Q: What does r²SCAN molecular dynamics give for one impact of a neutral 50 eV Kr atom on fluorinated m-HfO2(-111) (18.3 F/nm²) (incident along the normal, aimed at a point 0.1 Å from the highest Hf atom, on a line that passes 0.54 Å from F 1.8 Å above the top and 0.10 Å from Hf at the top, slab at 0 K) (remark: not checked against measurements; one trajectory, not a mean)?
A: The kinetic energy of the reflected Kr is 4.22 eV, the share of its energy that the reflected Kr keeps is 8.4 %, the kinetic energy of the F ejected from the front is 1.37 eV, the exit angle of the F ejected from the front (from the normal) is 39 degrees, the exit angle of the reflected Kr (from the normal) is 28 degrees and the scattering angle of the reflected Kr (from its incident direction) is 152 degrees.